r²SCAN gives a neutral carbon-on-aluminum antisite defect (CAl) in titanium aluminum carbide Ti₃AlC (Pm3̄m) (35-atom supercell, referenced to the pure elements) (remark: doubtful: it includes the strain energy of another functional's geometry) a formation enthalpy of 2.72 eV.